DFT results

crystal	space group	system	method	result
MgNH	P6/m, no. 175	C-for-N substitution (CN)	HSE06	transition level above valence band (+3/+2) 0.42 eV; transition level below conduction band (+3/+2) 3.09 eV; transition level above valence band (+2/0) 1.57 eV; transition level below conduction band (+2/0) 1.94 eV; transition level above valence band (0/-1) 2.56 eV; transition level below conduction band (0/-1) 0.95 eV
Sn₂Zn₂As₃P	C2, no. 5	Sn on the Zn site (SnZn)	r²SCAN+rVV10 with HSE06 band edges	transition level above valence band (+2/+1) 0.95 eV; transition level below conduction band (+2/+1) 0.02 eV; transition level above valence band (+1/0) 0.96 eV; transition level below conduction band (+1/0) 0.00 eV